DFT results

crystal  functional  Ti–Cl bond length in the adsorbate [Å]
Ti(CH3)Cl2 on N/Ti-terminated TiN(100)  rev-vdW-DF2  2.32